Computed values

PBEsol + Landauer transport gives Al substituting for Ru at the Σ3 (112)[1$\bar{1}$0] symmetric tilt grain boundary in CsCl-type RuAl (1.15 solute atoms per nm²) (remark: the same calculation in r2SCAN missed its lab check on pure metals' clean boundaries; may not be converged) a Δγ$_{GB}$ (specific resistance change from the clean GB) of 0.224 fΩ m², a resistance-area product of 0.846 fΩ m², a mean electron reflectance of 53.6 % and a Landauer conductance per unit cross-sectional area of 0.6332 ×10¹⁵ S/m².